| Crystal | Case | Theory | Remark | Mean energy Ed − Ev of the Ta-derived d level within the conduction band [eV] | Bottom of the Ta d level in the conduction band, measured from the valence band maximum [eV] | E_top − E_VBM for the Ta d level in the conduction band [eV] | Occupancy of the Ta d level in the conduction band [%] | Proportion of the tantalum d level in the conduction band residing on tantalum [%] |
|---|---|---|---|---|---|---|---|---|
| MgZnO2:Ta (space group Pmc2₁) with Ta substituting 6.25% of Mg, [Ta_Mg] = 1.3×10²¹ cm⁻³ | ordered alloy, periodic array of neutral dopants, at the undoped r2SCAN lattice, site symmetry 1, no spin-orbit coupling | r2SCAN | not checked against measurements; another form is close in energy, and other methods may prefer it | 4.84 | 4.39 | 5.31 | 0.0 | 54 |